Calculated properties

Y3GaO6 (space group Cmc21), uniaxial strain ∥ [100]: +2.4% by DFT-PBEsol -> effective mass of electrons 0.46 m_0
layered double perovskite Cs4CdBi2Cl12 by DFT-PBEsol -> effective mass of electrons 0.54 m_0
orthorhombic perovskite strontium zirconium trioxide (space group Pnma) by hybrid DFT (HSE06) -> effective mass of electrons 0.65 m_0
KLiCd3O4 (space group Cm) by DFT-PBEsol -> effective mass of electrons 0.22 m_0
SnB2Te4 (space group I422) by DFT-PBEsol (remark: doubtful) -> effective mass of electrons 0.34 m_0
ordered Si0.5Ge0.5S2 (space group I-4) by hybrid DFT (HSE06) -> effective mass of electrons 1.06 m_0
AgNCO (space group R3m), in the NaNCO lattice by DFT (r2SCAN) -> effective mass of electrons 0.64 m_0
arsenious sulfide (space group P21/m) by r2SCAN+D3(BJ) -> effective mass of electrons 0.14 m_0
wurtzite MgSe (space group P63mc), -2.25% uniaxial strain along [11-20], other dimensions held by hybrid DFT (HSE06) -> effective mass of electrons 0.21 m_0
C4Br4S3 (space group P-1), under 2 GPa pressure by r2SCAN+D3(BJ) -> effective mass of electrons 1.23 m_0
ordered PbS0.25Te0.75 (space group R-3m), biaxially strained by -1.5% in the (0001) plane by DFT (r2SCAN) -> effective mass of electrons 0.16 m_0
LiLuCl4 (space group I41/a), biaxially strained by -1.2% in the (100) plane by DFT-PBEsol -> effective mass of electrons 2.14 m_0
Ga2Se2Te (space group I41md), biaxially strained by -1.5% in the (001) plane by SOGGA -> effective mass of electrons 0.31 m_0
ordered KSn2Se0.5S3.5 (space group P1), biaxially strained by +1% in the (010) plane by DFT-PBEsol -> effective mass of electrons 0.81 m_0
GaAlB2As4 (space group Ima2) by DFT-PBEsol -> effective mass of electrons 0.20 m_0
tungsten tetrabromide oxide (space group I4), biaxially strained by -2.25% in the (001) plane by rev-vdW-DF2 -> effective mass of electrons 0.81 m_0